ZrTiTeSe3, ultrathin sheet; DFT-LDA (remark: doubtful: it includes the strain energy of another functional's geometry); enthalpy of formation: -1.0 eV/atom
Si2GeC in P-4m2; DFT (PBE); ρ: 3.816 g/cm^3; mean nearest-neighbour distance: 2.082 angstrom; average distance from C to its 4 nearest neighbors: 2.002 angstrom; average distance from Ge to its 4 nearest neighbors: 2.324 angstrom
Pb4SnSe4Te (11-20) surface in R3m, thickness t = 6.5 Å; DFT (PBEsol); ionization potential (IP): 4.5 eV
PbSi4C5 in R3m; DFT-LDA; calculated HOMO-LUMO gap: 0.000 eV
ScAlO3 in R3c, neutral scandium vacancy defect (VSc), 40-atom supercell, referenced to the pure elements; r2SCAN meta-GGA; defect formation enthalpy ΔHf: 13.7 eV
ScInAl2N4 in P2/m; HSEsol; calculated largest eigenvalue gap in the neighborhood of the Fermi level: 3.079 eV; calculated HOMO-LUMO gap: 3.079 eV
SnSi3O8 in Immm; MACE-MPA-0+D3(BJ) (machine-learned potential); GH: 154.1 GPa; Hill-averaged Young's modulus: 386.5 GPa; frequency of the highest optical mode at Γ in the computed cell: 932.5 1/cm; mixing energy relative to SnO2 and SiO2 in the P42/mnm structure: 116.7 meV atom⁻¹; Poisson's ratio (Hill): 0.254; longitudinal sound velocity vl (polycrystalline): 9.614 km s⁻¹
GaAl2Sb3, (11-20)-cut slab, roughly 9 Å in thickness, a {110} face of the cubic parent, outermost antimony substituted with arsenic; DFT (PBEsol); calculated minimum direct band gap: 0.820 eV
TaNbO5 (1 0 0) surface in Pmn21, thickness t = 3.8 Å; revTPSS (remark: doubtful: it includes the strain energy of another functional's geometry); γ_surf: 0.5 J m-2
Ga2AlAs3 in Cm, neutral arsenic vacancy defect (VAs) (next to 1 Al and 3 Ga), simulation box of 30 atoms; r2SCAN meta-GGA; mean radial shift ⟨Δr⟩ of the defect's first neighbours (negative if inward): -0.168 angstrom; maximum atomic displacement in the host lattice: 0.588 angstrom
Al4BP5 in Cm; r2SCAN meta-GGA; ρ: 2.449 g/cm^3; mean nearest-neighbour distance: 2.219 angstrom; a-axis length: 12.39 angstrom; unit-cell edge length b: 3.718 angstrom; c-axis lattice parameter: 9.197 angstrom; conventional unit cell angle β: 118.8 deg
Ti2Pt2SiGe in P-4m2; DFT (PBEsol); calculated energy gap: 0.9 eV
CoCuAl2 (1 0 0) surface in Pmn21, thickness t = 4.1 Å; DFT (PBEsol); γ_surf: 1.6 J m-2
rock-salt AgCl (0 0 1) surface, thickness t = 16.6 Å; r2SCAN meta-GGA; mean nearest-neighbour distance: 2.750 angstrom; separation of the film's two opposite outermost atomic planes: 14.02 angstrom; smallest interatomic separation: 2.713 angstrom
alpha-SnO, ultrathin sheet, 3 layers thick; r²SCAN+D3(BJ); ionization potential (IP): 4.4 eV [measured: SnO (P4/nmm): ionisation energy = 4.65 eV (film, p-type, measured in air, photoelectron spectroscopy in air)]
TaTiCN in P4/mmm, Hf substituting for Ti, 1 in 8; WC; electronic density of states near the Fermi level (within about 0.4 eV): 0.352 states/eV per atom
SnSi2Ge3 (11-20) surface in P3m1, 6.1 Å slab, dangling bonds saturated with H; r2SCAN meta-GGA; electron affinity (EA): 3.1 eV
In4TeSe2S in Pm; PET-OMat-S+D3(BJ) (machine-learned potential); GH: 13.07 GPa; Hill-averaged Young's modulus: 33.52 GPa; Poisson's ratio (Hill): 0.282
HfFeSi (0 1 0) surface in Pnma, thickness t = 7.9 Å; DFT (PBE) (remark: doubtful); work function φ: 4.1 eV
rock-salt HfN in Fm-3m, V substituting for Hf, 1 in 16; MACE-MPA-0 (machine-learned potential); substitution energy: 1.4 eV
SiH in P-3m1, ultrathin sheet, 2 layers thick; r²SCAN+rVV10; cleaving energy: 0.2 J m-2
TiCoCuAl in P4mm, (110) surface, 4.0 Å film; r²SCAN+rVV10; electronic density of states near the Fermi level (within about 0.2 eV): 0.782 states/eV per atom
SrCo2As2 (1 0 1) surface in I4/mmm, thickness t = 7.4 Å; r2SCAN meta-GGA (remark: doubtful: it includes the strain energy of another functional's geometry); γ_surf: 1.0 J m-2
NiCuAl2 (1 1 0) surface in P4/mmm, thickness t = 8.3 Å; DFT-LDA; work function φ: 4.9 eV